{"formula": "Y,F-codoped polar orthorhombic ZrO2 (Pca2₁) with Y on 6.25% of cation sites and F on 3.12% of anion sites", "case": "stress-free, one Zr30Y2O62F2 SQS, monodomain, 1 = long axis, 3 = polarization direction with fluorite as the nonpolar reference", "xc": "HSE06", "remark": "not checked against measurements", "elastic stiffness C44 [GPa]": 87, "elastic stiffness C55 [GPa]": 78, "elastic stiffness C66 [GPa]": 114}
{"formula": "polar Pca2₁ ZrO2 containing Er on 18.8% of cation sites together with compensating O-site vacancies on 4.69% of O sites", "case": "stress-free, one Zr26Er6O61 SQS, monodomain, 1 = long axis, 3 = polarization direction with fluorite as the nonpolar reference", "xc": "PBEsol", "remark": "not checked against measurements; the polar phase is strongly distorted; a more distorted form of the stress-free polar phase is lower", "elastic stiffness C44 [GPa]": 59, "elastic stiffness C55 [GPa]": 53, "elastic stiffness C66 [GPa]": 71}
{"formula": "polar Pca2₁ Hf0.5Zr0.5O2 containing Y on 6.25% of cation sites together with compensating O-site vacancies on 1.56% of O sites", "case": "one Hf15Zr15Y2O63 quasi-random supercell as a single-domain (111) film, equibiaxial strain of -2%, Voigt axes set with 1 on the long axis and 3 on the polarization vector counted from the fluorite structure", "xc": "LDA", "remark": "not checked against measurements", "elastic stiffness C44 [GPa]": 86, "elastic stiffness C55 [GPa]": 89, "elastic stiffness C66 [GPa]": 127}
{"formula": "polar Pca2₁ Hf0.5Zr0.5O2 containing Ga on 6.25% of cation sites together with compensating O-site vacancies on 1.56% of O sites", "case": "one Hf15Zr15Ga2O63 quasi-random supercell as a single-domain (111) film, equibiaxial strain of -1%, Voigt axes set with 1 on the long axis and 3 on the polarization vector counted from the fluorite structure", "xc": "PBEsol", "remark": "not checked against measurements", "elastic stiffness C44 [GPa]": 71, "elastic stiffness C55 [GPa]": 59, "elastic stiffness C66 [GPa]": 100}
{"formula": "polar Pca2₁ HfO2 containing Cr on 6.25% of cation sites together with compensating O-site vacancies on 1.56% of O sites", "case": "stress-free, one Hf30Cr2O63 SQS, monodomain, 1 = long axis, 3 = polarization direction with fluorite as the nonpolar reference", "xc": "r2SCAN+rVV10", "remark": "not checked against measurements", "elastic stiffness C44 [GPa]": 94, "elastic stiffness C55 [GPa]": 85, "elastic stiffness C66 [GPa]": 131}
{"formula": "polar Pca2₁ Hf0.5Zr0.5O2 containing Sc on 6.25% of cation sites together with compensating O-site vacancies on 1.56% of O sites", "case": "one Hf15Zr15Sc2O63 quasi-random supercell as a single-domain (001) film, equibiaxial strain of -2%, Voigt axes set with 1 on the long axis and 3 on the polarization vector counted from the fluorite structure", "xc": "r2SCAN+rVV10", "remark": "not checked against measurements", "elastic stiffness C44 [GPa]": 89, "elastic stiffness C55 [GPa]": 97, "elastic stiffness C66 [GPa]": 138}
{"formula": "Pca2₁ Hf0.5Zr0.5O2 with 9.38% Ce on the cation sites", "case": "stress-free, one Zr15Hf14Ce3O64 SQS, monodomain, 1 = long axis, 3 = polarization direction with fluorite as the nonpolar reference", "xc": "LDA", "remark": "not checked against measurements", "elastic stiffness C44 [GPa]": 85, "elastic stiffness C55 [GPa]": 88, "elastic stiffness C66 [GPa]": 124}
{"formula": "polar Pca2₁ ZrO2 containing Mg on 3.12% of cation sites together with compensating O-site vacancies on 1.56% of O sites", "case": "stress-free, one Zr31MgO63 SQS, monodomain, 1 = long axis, 3 = polarization direction with fluorite as the nonpolar reference", "xc": "r2SCAN", "remark": "not checked against measurements", "elastic stiffness C44 [GPa]": 80, "elastic stiffness C55 [GPa]": 74, "elastic stiffness C66 [GPa]": 110}
{"formula": "polar orthorhombic (Pca21) ZrO2 with Al on 6.25% of the cation sites, Gd on 6.25% of the cation sites and compensating vacancies on 3.12% of the O sites", "case": "stress-free, one quasi-random Zr28Al2Gd2O62 cell, single domain, axis 1 the long one and 3 along the polarization as counted from fluorite", "xc": "r2SCAN+rVV10", "remark": "not checked against measurements; a more distorted form of the stress-free polar phase is lower", "elastic stiffness C44 [GPa]": 72, "elastic stiffness C55 [GPa]": 53, "elastic stiffness C66 [GPa]": 97}
{"formula": "polar Pca2₁ ZrO2 containing Er on 6.25% of cation sites together with compensating O-site vacancies on 1.56% of O sites", "case": "one Zr30Er2O63 quasi-random supercell as a single-domain (001) film, equibiaxial strain of +2%, Voigt axes set with 1 on the long axis and 3 on the polarization vector counted from the fluorite structure", "xc": "r2SCAN+rVV10", "remark": "not checked against measurements", "elastic stiffness C44 [GPa]": 77, "elastic stiffness C55 [GPa]": 60, "elastic stiffness C66 [GPa]": 90}
{"formula": "polar Pca2₁ HfO2 containing Ba on 3.12% of cation sites together with compensating O-site vacancies on 1.56% of O sites", "case": "one Hf31BaO63 quasi-random supercell as a single-domain (001) film, equibiaxial strain of -1%, Voigt axes set with 1 on the long axis and 3 on the polarization vector counted from the fluorite structure", "xc": "r2SCAN+rVV10", "remark": "not checked against measurements", "elastic stiffness C44 [GPa]": 98, "elastic stiffness C55 [GPa]": 98, "elastic stiffness C66 [GPa]": 136}
{"formula": "La,F-codoped polar orthorhombic Hf0.5Zr0.5O2 (Pca2₁) with La on 6.25% of cation sites and F on 3.12% of anion sites", "case": "stress-free, one Hf15Zr15La2O62F2 SQS, monodomain, 1 = long axis, 3 = polarization direction with fluorite as the nonpolar reference", "xc": "LDA", "remark": "not checked against measurements", "elastic stiffness C44 [GPa]": 85, "elastic stiffness C55 [GPa]": 85, "elastic stiffness C66 [GPa]": 121}
{"formula": "Lu/Nb co-substituted Pca2₁ HfO2 (Lu on 6.25% of cation sites, Nb on 6.25% of cation sites)", "case": "stress-free, one Hf28Lu2Nb2O64 SQS, monodomain, 1 = long axis, 3 = polarization direction with fluorite as the nonpolar reference", "xc": "PBEsol", "remark": "not checked against measurements", "elastic stiffness C44 [GPa]": 88, "elastic stiffness C55 [GPa]": 89, "elastic stiffness C66 [GPa]": 129}
{"formula": "Ba/Nb co-substituted Pca2₁ ZrO2 (Ba on 3.12% of cation sites, Nb on 6.25% of cation sites)", "case": "stress-free, one Zr29Nb2BaO64 SQS, monodomain, 1 = long axis, 3 = polarization direction with fluorite as the nonpolar reference", "xc": "r2SCAN", "remark": "not checked against measurements", "elastic stiffness C44 [GPa]": 79, "elastic stiffness C55 [GPa]": 75, "elastic stiffness C66 [GPa]": 110}
{"formula": "polar Pca2₁ Hf0.5Zr0.5O2 containing Ba on 6.25% of cation sites together with compensating O-site vacancies on 3.12% of O sites", "case": "one Hf15Zr15Ba2O62 quasi-random supercell as a single-domain (001) film, equibiaxial strain of -2%, Voigt axes set with 1 on the long axis and 3 on the polarization vector counted from the fluorite structure", "xc": "r2SCAN", "remark": "not checked against measurements", "elastic stiffness C44 [GPa]": 89, "elastic stiffness C55 [GPa]": 86, "elastic stiffness C66 [GPa]": 118}
{"formula": "polar Pca2₁ HfO2 containing Y on 6.25% of cation sites together with compensating O-site vacancies on 1.56% of O sites", "case": "one Hf30Y2O63 quasi-random supercell as a single-domain (111) film, equibiaxial strain of -3%, Voigt axes set with 1 on the long axis and 3 on the polarization vector counted from the fluorite structure", "xc": "r2SCAN", "remark": "not checked against measurements", "elastic stiffness C44 [GPa]": 90, "elastic stiffness C55 [GPa]": 87, "elastic stiffness C66 [GPa]": 129}
{"formula": "polar orthorhombic (Pca21) ZrO2 with Ba on 3.12% of the cation sites and compensating vacancies on 1.56% of the O sites", "case": "(111) film at -3% biaxial strain, one quasi-random Zr31BaO63 cell, single domain, axis 1 the long one and 3 along the polarization as counted from fluorite", "xc": "PBEsol", "remark": "not checked against measurements", "elastic stiffness C44 [GPa]": 81, "elastic stiffness C55 [GPa]": 88, "elastic stiffness C66 [GPa]": 117}
{"formula": "polar orthorhombic (Pca21) HfO2 with La on 6.25% of the cation sites and Mo on 3.12% of the cation sites", "case": "stress-free, one quasi-random Hf29La2MoO64 cell, single domain, axis 1 the long one and 3 along the polarization as counted from fluorite", "xc": "r2SCAN+rVV10", "remark": "not checked against measurements", "elastic stiffness C44 [GPa]": 91, "elastic stiffness C55 [GPa]": 85, "elastic stiffness C66 [GPa]": 123}
{"formula": "Al/W co-substituted Pca2₁ ZrO2 (Al on 6.25% of cation sites, W on 3.12% of cation sites)", "case": "stress-free, one Zr29Al2WO64 SQS, monodomain, 1 = long axis, 3 = polarization direction with fluorite as the nonpolar reference", "xc": "r2SCAN+rVV10", "remark": "not checked against measurements", "elastic stiffness C44 [GPa]": 75, "elastic stiffness C55 [GPa]": 56, "elastic stiffness C66 [GPa]": 98}
{"formula": "polar orthorhombic (Pca21) Hf0.5Zr0.5O2 with La on 12.5% of the cation sites and compensating vacancies on 3.12% of the O sites", "case": "(001) film at 0% biaxial strain, one quasi-random Hf14Zr14La4O62 cell, single domain, axis 1 the long one and 3 along the polarization as counted from fluorite", "xc": "r2SCAN+rVV10", "remark": "not checked against measurements", "elastic stiffness C44 [GPa]": 73, "elastic stiffness C55 [GPa]": 61, "elastic stiffness C66 [GPa]": 79}
{"formula": "polar orthorhombic (Pca21) HfO2 with Sc on 6.25% of the cation sites and compensating vacancies on 1.56% of the O sites", "case": "(111) film at +2% biaxial strain, one quasi-random Hf30Sc2O63 cell, single domain, axis 1 the long one and 3 along the polarization as counted from fluorite", "xc": "r2SCAN+rVV10", "remark": "not checked against measurements", "elastic stiffness C44 [GPa]": 83, "elastic stiffness C55 [GPa]": 69, "elastic stiffness C66 [GPa]": 110}
{"formula": "polar Pca2₁ HfO2 containing Cr on 18.8% of cation sites together with compensating O-site vacancies on 4.69% of O sites", "case": "stress-free, one Hf26Cr6O61 SQS, monodomain, 1 = long axis, 3 = polarization direction with fluorite as the nonpolar reference", "xc": "LDA", "remark": "not checked against measurements", "elastic stiffness C44 [GPa]": 83, "elastic stiffness C55 [GPa]": 52, "elastic stiffness C66 [GPa]": 88}
{"formula": "polar orthorhombic (Pca21) HfO2 with Ti on 25% of the cation sites", "case": "stress-free, one quasi-random Hf24Ti8O64 cell, single domain, axis 1 the long one and 3 along the polarization as counted from fluorite", "xc": "r2SCAN+rVV10", "remark": "not checked against measurements", "elastic stiffness C44 [GPa]": 87, "elastic stiffness C55 [GPa]": 73, "elastic stiffness C66 [GPa]": 123}
{"formula": "polar orthorhombic (Pca21) Hf0.5Zr0.5O2", "case": "(011) film at -1% biaxial strain, one quasi-random Hf16Zr16O64 cell, single domain, axis 1 the long one and 3 along the polarization as counted from fluorite", "xc": "PBEsol", "remark": "not checked against measurements", "elastic stiffness C44 [GPa]": 87, "elastic stiffness C55 [GPa]": 94, "elastic stiffness C66 [GPa]": 133}